| formula | space group | case | theory | remark | CBM effective mass [m_e] |
|---|---|---|---|---|---|
| monoclinic YLuC$_3$N$_6$ | Cm | - | r2SCAN | - | 0.79 |
| rhombohedral Tl$_3$SeO$_3$F$_3$ | R3m | - | PBEsol | - | 0.42 |
| triclinic C$_{22}$H$_{12}$S$_4$ | P-1 | - | HSE06+D3(BJ) | - | 3.23 |
| Cs₂ThBr₆ | Fm3̄m | - | HSE06 | - | 1.29 |
| monoclinic Li$_2$CdTe$_2$ | P2$_1$/m | - | r2SCAN+rVV10 | doubtful: the result may have an error that comes from the set-up or the analysis | 0.34 |
| tetragonal K$_2$PbTa$_2$O$_7$ | I4/mmm | - | HSE06 | - | 0.47 |
| orthorhombic CBr$_2$Te$_4$ | Pna2$_1$ | - | HSE06 | - | 0.58 |
| RbTiPO5 | Pna21 | at 5 GPa | HSE06 | doubtful | 1.97 |
| monoclinic K$_3$AsP$_2$ | C2/c | - | LMBJ | - | 2.19 |
| Li2HgSiSe3Te | Cc | - | rVV10 | - | 0.11 |
| SrAg2SiS3Se | P1 | - | LDA | - | 0.23 |
| triclinic bismuth niobate | - | - | PBEsol | - | 0.96 |
| AuC2N3 | Cmcm | - | TASK | - | 0.30 |
| tetragonal CTe$_2$ (carbon ditelluride) | P4$_2$/mnm | under an applied pressure of 1.5 GPa | MS2 | doubtful: the gap is so narrow that the bands may be inverted | 0.49 |
| rhombohedral CaInI$_3$ | R3m | - | AM05 | - | 0.73 |
| orthorhombic OF$_2$ (oxygen difluoride) | Pnma | under an applied pressure of 8 GPa | rev-vdW-DF2 | - | 1.55 |